DFT results

- zinc-blende Ge0.5Si0.5 in No. 216, Fe at the Ge position (Fe_Ge): hybrid DFT (HSE06) d_min(Fe–Si), q = 0 2.38 Å, Fe dopant offset from the lattice site at q = 0 0.05 Å, d_min(Fe–Si), q = -1 2.36 Å, Fe dopant offset from the lattice site at q = -1 0.03 Å, d_min(Fe–Si), q = -2 2.33 Å, Fe dopant offset from the lattice site at q = -2 0.07 Å
- zincblende InAs, erbium substituting for indium, charge q = 0, n_def = 1×10²⁰ cm⁻³: r2SCAN + T-matrix and Boltzmann transport (remark: this method missed its lab check; the host's gap nearly or wholly closes in this functional) suppression of the phonon thermal conductivity at room temperature 43 %, increase in inverse thermal conductivity at room temperature 32 m K/kW
- a-InGaZnO4 (low density, 5.24 g/cc), O atom (bonded to 1 In, 1 Ga and 1 Zn; to 1 In and 2 Ga without the defect; 3.88 Å from the defect) at interstitial H (charge +1; as a hydroxyl; nearest metals Ga at 2.4 Å, Ga at 2.5 Å, Zn at 2.9 Å, Zn at 3.1 Å and Ga at 3.2 Å): DFT (r2SCAN) (remark: not checked against measurements; a learned potential made the glass; without the cell's charged background, about 0.2 eV higher per unit of positive charge; with the core hole its sign may differ) initial-state contribution to the O 1s binding energy shift from the average over O atoms in the defect-free film -0.51 eV, ΔEB(O 1s, initial state) with respect to the same site in the defect-free cell -0.53 eV
- HBr adsorbed on α-cristobalite SiO2(101) with 2.4 OSiMe3 and 2.4 OH per nm², coverage 0.61 per nm², intact: r2SCAN+rVV10 (remark: one of several forms of this termination) min. d(H···O), H-bond with the adsorbed molecule's Br-H as the donor 1.77 Å, largest Δr(Br–H) upon adsorption 0.036 Å
- single iridium adatom on cobalt (0001) subjected to 3% in-plane biaxial compression: transition-state theory on RPBE (remark: not checked against measurements; only a scale, as the barrier is under 3 kT) surface-diffusion hop rate per path, lowest-barrier direction, 250 °C 1.2e+11 s⁻¹, surface-diffusion hop rate per path, lowest-barrier direction, 400 °C 2.2e+11 s⁻¹
- amorphous HfO2 with 6.7 OH/nm², reaction O-H* + Ru(PhEt)(Et-chd) → O-Ru(Et-chd)(PhEt·H)* (Ru(PhEt)(Et-chd) = (1-ethyl-1,4-cyclohexadiene)(ethylbenzene)ruthenium), 1.19 nm² cell, gas at 10 Pa: transition-state theory on HSE06-D3(BJ)//r2SCAN+rVV10 (remark: r2SCAN+rVV10 missed its lab check on sticking probabilities; a lower path may exist; crowded by its periodic images; one patch of a glass that a learned potential made; with estimated vibrations) decadic logarithm of the rate coefficient in s⁻¹ for reaction out of the adsorbed state at 250 °C -7.5
- clean tungsten (110) surface, ordered monolayer of the phosphonic acid C10H6F17O3P (R-PO(OH)2 → RPO3* + H2, R = 1H,1H,2H,2H-perfluorodecyl), 2.36 molecules per nm², 1 per cell: rev-vdW-DF2 (remark: this kind of calculation missed its lab check) monolayer height, measured from the uncoated surface's highest atom to the molecules' highest atom with H omitted 11.6 Å
- oxygen vacancy with 2 incorporated hydrogen atoms near the interface of amorphous HfO2 on amorphous InGaZn4O7, 1.8 Å into the amorphous HfO2 from interface 1: TASK (remark: one site in one model; shallow levels aren't counted; the passivant doesn't stay bonded at the defect) preferred charge state for a Fermi level at the valence band top of amorphous InGaZn4O7 4 e, stable defect charge for the Fermi level at the bottom of the conduction band of amorphous InGaZn4O7 2 e
- free pair of neutral lithium and chromium atoms, lowest electronic state found, relative to the separate atoms: scalar-relativistic MP2 (remark: not checked against measurements) V(r = 0.3 Å) 700.5 eV, V(r = 0.35 Å) 477.5 eV, V(r = 0.4 Å) 336.9 eV, V(r = 0.45 Å) 245.5 eV, V(r = 0.5 Å) 184.2 eV, V(r = 0.6 Å) 110.5 eV
- bare TiN(100), reaction MoCl5 → MoCl4* + Cl* at a full inhibitor layer of thiophene (bound by thiophene → C4H3S* + ½ H2; 3.9 per nm²), less one molecule per cell,, 1.78 nm² cell, gas at 10 Pa: transition-state theory on rev-vdW-DF2//r2SCAN+rVV10 (remark: not checked against measurements; its electronic state is in doubt; the product can fall back, so it assumes a further step that takes 1 s; with estimated vibrations) log10 of the net rate per site in s⁻¹ at 250 °C, for this reaction in the absence of competing ones 1.9, log10 of the net rate per site in s⁻¹ at 400 °C, for this reaction in the absence of competing ones 1.6, log10 of the net rate per site in s⁻¹ at 550 °C, for this reaction in the absence of competing ones 1.4
- C11b MoSi2(110) / CsCl-type RhAl(110) junction, listed from the bottom up, matched at 8:11 surface cells, strained by up to 2.2%, each crystal's close-packed rows turned from the last one's by 13°: DFT (r2SCAN) (remark: an idealized interface) interlayer spacing (between the lower MoSi2 and the upper RhAl) 2.32 Å, smallest nearest-neighbour Si–Al separation between the lower MoSi2 and upper RhAl crystals 2.55 Å, smallest nearest-neighbour Si–Rh separation between the lower MoSi2 and upper RhAl crystals 2.40 Å, smallest nearest-neighbour Mo–Al separation between the lower MoSi2 and upper RhAl crystals 2.54 Å, smallest nearest-neighbour Mo–Rh separation between the lower MoSi2 and upper RhAl crystals 2.51 Å
- D022 Al3Ta in I4/mmm, D022 structure: r2SCAN+SOC (remark: not checked against measurements) (ρ₀λ)_a, constant mean free path 78.3 ×10⁻¹⁶ Ω m², ρ₀λ product along c (constant mean free path approximation) 73.1 ×10⁻¹⁶ Ω m², ρλ averaged over directions at constant λ 76.5 ×10⁻¹⁶ Ω m²